Crystal & Functional & Remark & Static relative permittivity \\
\hline
amorphous La56Al33Zr11 oxide & r²SCAN & a learned potential made the glass & 20.3 \\